Tl2YAcSe4 (P2/m), Hg substitutional on Tl (Hg_Tl) (site 1 of 2), 1 out of 8 / r²SCAN / lattice constant a 7.573 Å / lattice constant b 4.365 Å / lattice parameter c 8.061 Å / average distance from the dopant site to its 6 nearest neighbors 3.248 Å / volumetric strain based on volume per atom -0.814 %
A15 RhCr3 (Pm-3n), Sc substitutional on Cr (Sc_Cr), 1 out of 24 / GGA-PBEsol (remark: doubtful) / lattice constant a 4.604 Å / average distance from the dopant site to its 14 nearest neighbors 2.733 Å / volumetric strain based on volume per atom 2.038 %
Ni3Te2Se4 (C2/m) / r²SCAN / lattice constant a 18.82 Å / lattice constant b 3.696 Å / lattice parameter c 4.993 Å / theoretical density 7.144 g/cm^3 / mean NN distance 2.443 Å / conventional unit cell angle β 90.10 °
Rh3Cu3S8 (R-3m) / r²SCAN / lattice constant a 6.939 Å / lattice parameter c 16.90 Å
Ti7TaC4 (R3m), Zr substituting for Ta, 1 in 4 / r²SCAN / lattice constant a 6.135 Å / lattice parameter c 14.96 Å / average distance from the dopant site to its 3 nearest neighbors 2.246 Å / volumetric strain based on volume per atom 0.903 %
In2AgPTe2 (I-4m2) / r²SCAN / lattice constant a 4.385 Å / lattice parameter c 19.36 Å / theoretical density 5.566 g/cm^3 / mean NN distance 2.685 Å / average distance from P to its 4 nearest neighbors 2.601 Å
IrMoTiZr (F-43m), Mn substitutional on Ti (Mn_Ti), 1 out of 8 / r²SCAN / lattice constant a 6.407 Å / average distance from the dopant site to its 8 nearest neighbors 2.769 Å / volumetric strain based on volume per atom -0.228 %
delafossite CoPdO2, Pt substitutional on Pd (Pt_Pd), 14.3% Pt doping / r²SCAN / lattice constant a 2.825 Å / lattice parameter c 17.76 Å / average distance from the dopant site to its 2 nearest neighbors 1.992 Å / volumetric strain based on volume per atom 0.041 %
ZrHf2Mg (P4mm), Ca substitutional on Mg (Ca_Mg), 1 out of 9 / r²SCAN (remark: doubtful: the k-mesh, or the interpolation on it, may be too coarse) / lattice constant a 3.116 Å / lattice parameter c 9.508 Å / average distance from the dopant site to its 12 nearest neighbors 3.334 Å
1T-TiSe2, Nb substitutional on Ti (Nb_Ti), 1 out of 9 / r2SCAN+D3(BJ) / lattice constant a 3.526 Å / lattice parameter c 6.076 Å / average distance from the dopant site to its 6 nearest neighbors 2.582 Å / volumetric strain based on volume per atom 0.046 %
Sr2Pt4CuAl3 (P-4m2), Ga substituting for Al (4-fold site), 1 in 12 / r²SCAN / lattice constant a 4.347 Å / lattice parameter c 10.23 Å / average distance from the dopant site to its 4 nearest neighbors 2.583 Å / volumetric strain based on volume per atom -0.011 %
CuTi4Se8 (I-4m2) / r²SCAN / lattice constant a 7.369 Å / lattice parameter c 10.42 Å